Compound	Case	Method	Remark	Result
the reaction SiBrCl* → SiCl* + Br* on Si-terminated Mo3Si(110)	-	rev-vdW-DF2	this method missed its lab check	E_a from the adsorbed reactant 0.27 eV
the reaction SiF2CH3* → SiFCH3* + F* on Si-terminated C54-TiSi2(111)	-	rev-vdW-DF2	this method missed its lab check	E_a from the adsorbed reactant 0.32 eV
CCCCC(ads) → CCC(ads) + C2(ads) on Ru(10-15)	-	optB88-vdW//rev-vdW-DF2	the same calculation in rev-vdW-DF2 missed its lab check	E_a from the adsorbed reactant 0.78 eV
the reaction MoOF* → MoO* + F* on Mo(110)	-	optB88-vdW//rev-vdW-DF2	the same calculation in rev-vdW-DF2 missed its lab check	E_a from the adsorbed reactant 0.76 eV
dissociation of adsorbed CH3CCH into adsorbed CH3CC and H on the Al/Rh-terminated RhAl(110) surface	-	r2SCAN+rVV10//rev-vdW-DF2	the same calculation in rev-vdW-DF2 missed its lab check	E_a from the adsorbed reactant 1.42 eV; saddle-point energy with respect to the gaseous reactant -1.17 eV
the reaction cyclo[C(O)CCHCHCHCHCHCH]* → cyclo[C(O)CCCHCHCHCHCH]* + H* on Cu(111)	-	rev-vdW-DF2	this method missed its lab check	E_a from the adsorbed reactant 1.39 eV
the reaction CH3NC(CH3)NCH* → CH3NC(CH3)NC* + H* on Ir(111)	-	RPBE//rev-vdW-DF2	-	E_a from the adsorbed reactant 0.76 eV
dissociation of adsorbed PH into adsorbed H and P on Rh(211)	-	r2SCAN+rVV10//rev-vdW-DF2	the same calculation in rev-vdW-DF2 missed its lab check; the slab's lower magnetic state isn't used	E_a from the adsorbed reactant 0.22 eV
reaction Mo(N(CH3)2)3* → Mo(N(CH3)2)2* + N(CH3)2* on Si-terminated tetragonal MoSi2(112)	-	r2SCAN+rVV10//rev-vdW-DF2	the same calculation in rev-vdW-DF2 missed its lab check; the surface itself rearranges; the barrier may be too low, as DFT didn't follow the whole path	E_a from the adsorbed reactant 0.77 eV
dissociation of adsorbed CH3CH(CH2)NC(CH2)N into adsorbed CH3C(CH2)NC(CH2)N and H on the Ni/Si-terminated NiSi(111) surface	-	rev-vdW-DF2	this method missed its lab check; a much lower path may exist	E_a from the adsorbed reactant 1.31 eV
CH3NHCH2(ads) → CH3NHCH(ads) + H(ads) on the Ni(111) surface	-	rev-vdW-DF2	this method missed its lab check	E_a from the adsorbed reactant 0.55 eV
carbon-depositing step CCCC* → CCC* + C* on mixed aluminum/cobalt-terminated CoAl(110)	-	rev-vdW-DF2	this method missed its lab check	E_a from the adsorbed reactant 1.55 eV
splitting of chemisorbed Al(CH3)2Cl into adsorbed Al(CH3)2 and a chlorine adatom on Al-terminated θ-CuAl2(001)	-	r2SCAN+rVV10//rev-vdW-DF2	the same calculation in rev-vdW-DF2 missed its lab check	E_a from the adsorbed reactant 0.51 eV; saddle-point energy with respect to the gaseous reactant -0.94 eV
the reaction CH2C* → CH2* + C* on Si-terminated TiSi(210) (axes b < c < a)	-	r2SCAN+rVV10//rev-vdW-DF2	the same calculation in rev-vdW-DF2 missed its lab check	E_a from the adsorbed reactant 1.91 eV
splitting of adsorbed Al(CH3CH(CH2)CH3)2Cl into surface-bound Al(CH3CH(CH2)CH3)2 and one chlorine adatom on the aluminum-terminated (110) face of Al3Ti	-	r2SCAN+rVV10//rev-vdW-DF2	the same calculation in rev-vdW-DF2 missed its lab check	E_a from the adsorbed reactant 0.39 eV; saddle-point energy with respect to the gaseous reactant -1.19 eV
reaction SiCl4* → SiCl3* + Cl* on Si-terminated PtSi(011) (axes b < a < c) precovered with 15.8 Si per nm²	surface cell area 1.58 nm²	rev-vdW-DF2	this method missed its lab check on clean surfaces' barriers; the search may have missed a lower arrangement of the layer	E_a from the adsorbed reactant 0.56 eV; saddle-point energy with respect to the gaseous reactant 0.12 eV; transition-state energy relative to that on the clean surface, both referenced to the gas phase -0.01 eV